isolated Ta adatom on Co(0001) under 1.5% biaxial compressive strain by transition-state theory on RPBE (remark: not checked against measurements) => rate per path of hopping in the easiest direction (25 °C) 7.2e+07 s⁻¹, rate per path of hopping in the easiest direction (100 °C) 5.6e+08 s⁻¹, rate per path of hopping in the easiest direction (250 °C) 5.9e+09 s⁻¹, rate per path of hopping in the easiest direction (400 °C) 2.2e+10 s⁻¹
Ni/Al(100) (single adatom) by transition-state theory on RPBE (remark: the same calculation in r2SCAN+rVV10 missed its lab check on barriers; the adatom is metastable, as it's lower once it enters or rearranges the surface; the prefactor is assumed, and may be tenfold off) => rate per path of hopping in the easiest direction (25 °C) 5.1e+06 s⁻¹, rate per path of hopping in the easiest direction (100 °C) 1.1e+08 s⁻¹, rate per path of hopping in the easiest direction (250 °C) 3.7e+09 s⁻¹, rate per path of hopping in the easiest direction (400 °C) 2.8e+10 s⁻¹
InGaZnO₄ in the amorphous state, O atom (bonded to 1 In, 1 Ga and 1 Zn; 2.72 Å from the defect) at an O vacancy with one H 2.2 Å away (charge -1; as H on metal; the missing O was bonded to 1 Ga and 2 Zn; the metals nearest to the vacant site are Zn at 1.6 Å, Ga at 1.7 Å, Zn at 1.7 Å, Zn at 2.7 Å and Zn at 3.3 Å) by r²SCAN (remark: such values missed their lab check; a learned potential made the glass; it may ionize in a larger cell; metals trap two of the electrons, and in HSE06 such forms are almost never as stable as charge +1) => quadrupole coupling C_Q of ¹⁷O 4.35 MHz, field-gradient asymmetry η 0.61
La on the Al site at the 180° domain boundary on the (10-10) plane in wurtzite AlN, IDB* zigzag inversion boundary, net charge 0 on the defect, defect density on the wall 1 per 185 Å², wall moving as a whole flat front by r²SCAN+rVV10 (remark: not checked against measurements; the path didn't fully converge) => barrier for the wall to step through the defect (easier direction) 6.022 eV, barrier for the wall to step through the defect (harder direction) 6.137 eV, highest overall climb for the wall to pass the defect (easier direction) 6.182 eV, highest overall climb for the wall to pass the defect (harder direction) 6.254 eV
SiO₂/4H-SiC structure (polar faces) after nitridation, O atom (bonded to 3 Si at 1.72 to 1.83 Å; 4.4 Å from the defect's centre; 3.5 Å into the amorphous SiO2 from the interface at the C face (000-1) of 4H-SiC) at an O vacancy (charge +2; 4.3 Å into the amorphous SiO2 from the interface at the C face (000-1) of 4H-SiC) in a stack by r²SCAN ΔSCF on HSE06 geometries (remark: atoms' shifts narrowly missed their lab check; one small model of the interface; atoms move off their sites) => core-level O 1s binding-energy shift (relative to the same atom without the defect) 3.37 eV
AlN, nearest-neighbor Ga_Al–S_N pair, charge 0, spin 1/2, about Cs symmetry, nucleus: N with 3 Al at 1.85 to 1.89 Å and 1 Ga at 1.96 Å, 1.96 Å from the atom with the most spin, mean of 2 alike by HSE06 => principal ¹⁴N hyperfine value (smallest in size) 44.6 MHz, principal ¹⁴N hyperfine value (middle in size) 44.8 MHz, principal ¹⁴N hyperfine value (largest in size) 56.5 MHz, core-polarization part of the isotropic ¹⁴N hyperfine coupling -3.12 MHz
α-quartz SiO₂, nearest-neighbor Ge_Si–Liᵢ pair, most favourable atomic arrangement for each defect charge by HSE06 (remark: not checked against measurements) => lowest principal value of the elastic dipole (positive if it expands the crystal) (charge +1, Fermi level at the valence band top) -0.7 eV, middle principal value of the elastic dipole (positive if it expands the crystal) (charge +1, Fermi level at the valence band top) 0.9 eV, highest principal value of the elastic dipole (positive if it expands the crystal) (charge +1, Fermi level at the valence band top) 2.9 eV
rearranged form of amorphous HfO2 with F, then modified (O replaced by 2 F: 2.5 per nm²), recoil ejection of HfF4 from the surface, kick along the outward normal to the group HfF4 as a whole with ligands that it shared with its neighbours, which has 1 Hf-F, 1 Hf-O and 3 F-Hf bonds to the surface and whose Hf lies 1.86 Å below the highest atom, 1.19 nm² cell at 0 K by r²SCAN molecular dynamics (remark: not checked against measurements; may be off, as the trajectory didn't conserve energy well; a weaker kick sends it skimming sideways, and might free it in the end; a learned potential made the glass; the threshold for a recoil of one of its atoms alone could be quite different) => threshold recoil energy 8.79 eV, ratio of the threshold recoil energy to the frozen-atom removal energy 0.76
amorphous InGaO_x (In/Ga = 1/5), Ga atom (with a share of the trapped electrons; neighbours O at 1.89, 1.94 and 1.95 Å; nearest metal In at 2.62 Å; 2.57 Å from the defect) at interstitial H (charge -1; as a hydroxyl; nearest metals In at 2.5 Å, Ga at 2.6 Å, Ga at 2.6 Å, In at 3.0 Å and Ga at 3.2 Å) by LAK ΔSCF on r²SCAN geometries (remark: not checked against measurements; a learned potential made the glass; metals trap two of the electrons, and in HSE06 such forms are almost never as stable as charge +1; without the cell's charged background, about 0.2 eV higher per unit of positive charge) => core-level Ga 2p binding-energy shift (relative to its element's mean in the defect-free film) -0.43 eV
TiO₂ in the amorphous state, one triplet O2 molecule, single-cell bottleneck, center-to-nearest-atom distance 1.35 Å in the pristine glass, closest approach 2.16 Å between O and Ti by r²SCAN+rVV10 (remark: not checked against measurements; a learned potential made the glass; bonds of the glass change; the search can miss sites where the gas takes an electron or reacts; what the saddle joins is unconfirmed; the gas is partly an ion, which semilocal DFT favours; some of the gas's spin passes to the glass; the barrier is only a lower bound for its path; a lower path may be missing; the top is approximate, as no saddle converged) => barrier to permeation (highest point of the easiest path through the glass, relative to the free gas) 3.39 eV, barrier to diffusion (highest point of the easiest path through the glass, relative to the lowest site) 2.89 eV, zero-point correction to the barrier to permeation 0.04 eV
amorphous Al2O3 on amorphous In3GaZn2O8, O vacancy with added S (charge +4; 1.3 Å into the amorphous In3GaZn2O8 from the interface; nearest its centre are S at 0.0 Å, O at 1.6 Å and O at 1.7 Å) in a stack by PBEsol on HSE06 geometries (remark: atoms' shifts narrowly missed their lab check; one small model of the interface; includes a wider rearrangement of the stack; atoms move off their sites; the passivant doesn't stay bonded at the defect) => initial-state O 1s binding-energy shift caused by the defect (one atom 1.6 Å from the defect's centre) 2.00 eV, initial-state O 1s binding-energy shift caused by the defect (one atom 1.7 Å from the defect's centre) 2.66 eV, initial-state O 1s binding-energy shift caused by the defect (one atom 2.5 Å from the defect's centre) 1.73 eV, initial-state Zn 2p binding-energy shift caused by the defect (one atom 2.6 Å from the defect's centre) 0.94 eV, initial-state O 1s binding-energy shift caused by the defect (one atom 2.8 Å from the defect's centre) 0.88 eV, initial-state Al 2p binding-energy shift caused by the defect (one atom 2.9 Å from the defect's centre) 1.09 eV
SiH₃Cl* → SiH₃* + Cl* on CoSi(100) (Co/Si-terminated) with 2.6 nm⁻² of preadsorbed acetylacetonate, 1.56 nm² cell, acac: acetylacetonate by RPBE//rev-vdW-DF2 (remark: not checked against measurements) => reaction energy (each species adsorbed separately) 0.12 eV
Cl₂/Ge(100)-(2×1) with OH and H on opposite ends of each dimer and every OH on the same side of the row, coverage 0.78 × 10¹⁴ cm⁻², molecular state by HSE06-D3//r²SCAN+rVV10 (remark: not checked against measurements; at best metastable, as a reacted form is lower in r2SCAN+rVV10) => adsorption energy (negative if bound) -0.37 eV
ZrO₂(-111) (monoclinic phase, bare surface), reaction Zr* + 2 B(CH3)3(g) → [2 B in Zr's place, with 2 CH3 adsorbed]* + Zr(CH3)4(g) at a top Zr atom (originally bonded to 6 O), surface area of 1.33 nm² per cell by ωB97M-V//r²SCAN+rVV10 (remark: not checked against measurements) => reaction energy of the conversion 3.48 eV
β-Si₃N₄(0001) with NH₂ and NH coverages of 6.0 and 6.0 nm⁻², gain peak (mostly the antisymmetric N-H stretch of hydrogen-bonded NH2 bonded to Si) in the infrared difference spectrum (after less before, reacting groups only, field normal to the surface, 20 cm-1 line width) of the step Ru(chd)(CO)3 → Ru(chd)(CO)2* + CO (chd = 1,3-cyclohexadiene), in-plane cell area of 1.5 nm² by r²SCAN+rVV10 (remark: not checked against measurements; the product may have lower forms) => infrared intensity gained (per cell, as that of one line of the same height) 33 km/mol
WC [#187], Y diffusion via vacancies, substitutional on the W site, paired with V_W by r²SCAN => Bader charge of Y (at the transition state) 1.66 e, magnetic moment of Y (at the transition state) 0 μB, relaxation volume (at the transition state) 8.4 Å³, shortest Y-C distance (at the transition state) 2.27 Å, shortest Y-W distance (at the transition state) 2.87 Å
amorphous InZnO_x (In/Zn = 1/1), In atom (bonded to 5 O; 3.21 Å from the defect) at interstitial H (charge -1; as H on metal; nearest metals Zn at 1.6 Å, In at 1.9 Å, Zn at 2.2 Å, In at 3.2 Å and In at 3.2 Å) by r²SCAN (remark: not checked against measurements; a learned potential made the glass; usually not the lowest form at this charge; without the cell's charged background, about 0.2 eV higher per unit of positive charge; with the core hole its sign may differ) => initial-state In 1s binding-energy shift (relative to its element's mean in the defect-free film) 0.18 eV, initial-state In 1s binding-energy shift (relative to the same atom without the defect) 0.04 eV
homogeneous gas-phase protolytic reaction between SiI₂(OCH₃)₂ and HI producing SiI₃OCH₃ and CH₃OH by transition-state theory with Eckart tunneling on r²SCAN-D4//ωB97X-D3(BJ) (remark: the same calculation in ωB97M-V missed its lab check on rates) => log10 of the rate constant in cm³ molecule⁻¹ s⁻¹ (100 °C, high-pressure limit) -26.1, log10 of the rate constant in cm³ molecule⁻¹ s⁻¹ (200 °C, high-pressure limit) -23.6, log10 of the rate constant in cm³ molecule⁻¹ s⁻¹ (300 °C, high-pressure limit) -21.9, log10 of the rate constant in cm³ molecule⁻¹ s⁻¹ (400 °C, high-pressure limit) -20.7
Ge4Se3S [P-1], N on S's site, an ordered alloy by r²SCAN+rVV10 => Bader charge of the N atom (defect charge -1) -1.55 e
gaseous SbMe2(iPr), name: isopropyldimethylantimony by binary-encounter-Bethe (BEB) theory on G0W0 levels//ωB97X-D3(BJ) (remark: not checked against measurements) => electron-impact ionization rate coefficient (Maxwellian electrons, kT = 2 eV) 8.3e-16 m³/s, electron-impact ionization rate coefficient (Maxwellian electrons, kT = 3 eV) 5.7e-15 m³/s, electron-impact ionization rate coefficient (Maxwellian electrons, kT = 5 eV) 3.3e-14 m³/s, electron-impact ionization rate coefficient (Maxwellian electrons, kT = 10 eV) 1.6e-13 m³/s
displacement of one H₂O from [Ag(C₂H₃O₂)(H₂O)₂] by C₂H₃O₂⁻ to yield [Ag(C₂H₃O₂)₂(H₂O)]⁻ in water, ligand, in any protonation state: acetate by r²SCAN-D4/SMD//B3LYP-D4 with 12 explicit outer waters (remark: the same calculation in ωB97M-V/SMD missed its lab check; the method's mean absolute error on like measurements is 2.9 log units) => log10 of the binding constant at 25 °C 0.2
GaN, nearest-neighbor O_N–Hᵢ pair, net magnetization 1 μB (q = +1), 0 μB (q = 0), metastable geometry for q = +1 by HISS (remark: one charge is never the lowest (negative U); the pair isn't bound at some charges) => mass-weighted displacement ΔQ between the charge states (+1/0) 2.29 amu^½ Å, largest displacement of an atom between the charge states (+1/0) 0.40 Å
gaseous HfCp2(OH)2, name: bis(cyclopentadienyl)dihydroxohafnium by G0W0@ωB97X-D3(BJ)//ωB97X-D3(BJ) (remark: not checked against measurements) => binding energy of occupied level 7 (counted from the highest, with levels of like energy grouped) 13.2 eV, binding energy of occupied level 8 (counted from the highest, with levels of like energy grouped) 13.8 eV, binding energy of occupied level 9 (counted from the highest, with levels of like energy grouped) 15.2 eV, binding energy of occupied level 10 (counted from the highest, with levels of like energy grouped) 15.3 eV, binding energy of occupied level 11 (counted from the highest, with levels of like energy grouped) 17.6 eV, binding energy of occupied level 12 (counted from the highest, with levels of like energy grouped) 18.1 eV
one H atom on free-standing graphene with a trivacancy by r²SCAN+rVV10 (remark: not checked against measurements; roughly relaxed, and needn't be a minimum or a saddle) => energy relative to the free atom (held at the neck of the widest channel) -4.01 eV
amorphous sp²-bonded BN, reaction B-N + H2S → B-SH + H-N of one molecule with one B-N bond, at one 1.46 Å bond picked as typical, with the attacked B bonded to 3 N, and the leaving N to 3 B at angles of 121° and 129° to the bond by PBE0-D3(BJ) on r²SCAN+rVV10 geometries (remark: not checked against measurements; the glass is a bond-switching model) => energy of the molecule beside the bond before it reacts (relative to the free gas and the empty glass) -0.50 eV
SiH₂Cl adsorbed on (112)-oriented, Si-terminated tetragonal MoSi₂ after prior adsorption of 6.5 Br atoms/nm², in-plane cell area 1.24 nm² by rev-vdW-DF2 (remark: the surface itself rearranges; the layer rearranges into a higher form than its reference, and a lower one may exist; the layer has a lower arrangement that the search missed) => shortest bond from adsorbate Si to surface Si 2.37 Å, Si-H bond length within the adsorbate 1.49 Å, Si-Cl bond length within the adsorbate 2.08 Å
six-coordinate site of α-AlF₃(01-12), reaction Al(DME)* + 3 F* → Al vacancy + AlF3(DME)(g) (DME = 1,2-dimethoxyethane) at a top Al atom (originally bonded to 6 F), surface area of 1.92 nm² per cell by ωB97M-V//r²SCAN+rVV10 (remark: not checked against measurements) => desorption energy of the etch product 6.59 eV
interstitial O near the a-HfO₂/a-In₂O₃ interface, 2.9 Å into amorphous In₂O₃ from interface 2, bonded to 1 Hf + 2 In at charge +1 and to 4 In at charge -2 by HSE06 (remark: one site in one model; the glass itself may hold the carrier; the defect moves or rebonds away from this site; a charge may be bound only by the small cell; this method missed its lab check; includes rebonding) => vertical level above valence band of amorphous In2O3 (charge +1 to 0) 2.60 eV, relaxation energy after the vertical transition (charge +1 to 0) 1.52 eV, vertical level above valence band of amorphous In2O3 (charge 0 to +1) 0.18 eV, relaxation energy after the vertical transition (charge 0 to +1) 0.90 eV, mass-weighted displacement ΔQ between the charge states (+1/0) 4.4 amu^½ Å
InAs [#216], constant hydrostatic P = 8 GPa, tension ∥ [111], other σ_ij relaxed, σ and ε referenced to the state under P alone by PBEsol (remark: not checked against measurements) => ideal tensile strength (first peak of the true stress) 16.8 GPa, engineering tensile strain at the peak stress 21.6 %
ordered Sc₀.₁₂₅Al₀.₈₇₅N [#8], Pt_Al, alloy with ordered site occupancy, 2a crystallographic site with 4 adjacent nitrogen atoms, 1.91 Å away on average by DD-RSH-CAM => distance from the Pt atom to its nearest neighbour, N (charge +3) 1.86 Å, displacement of the Pt atom from the lattice site (charge +3) 0.36 Å, distance from the Pt atom to its nearest neighbour, N (charge +2) 1.94 Å, displacement of the Pt atom from the lattice site (charge +2) 0.35 Å, distance from the Pt atom to its nearest neighbour, N (charge +1) 2.02 Å, displacement of the Pt atom from the lattice site (charge +1) 0.38 Å
amorphous InGaO_x (In/Ga = 1/2), In atom (bonded to 5 O at 2.10 to 2.26 Å), defect-free, melt-quenched sample 8 by LAK on r²SCAN geometries (remark: such values missed their lab check, which had only other elements; a learned potential made the glass) => quadrupole coupling C_Q of ¹¹⁵In 149 MHz
bare Mo(110), band of the antisymmetric deformation of CH3 bonded to Al and Mo (mixed with the antisymmetric deformation of CH3 bonded to Al; the higher in wavenumber of 2 such; one mode per cell) at the reacting site after the step AlMe3 → AlMe2* + Me*, 1.1 nm² cell by r²SCAN+rVV10 (remark: the product may have lower forms) => share of the named motion in the band 50 %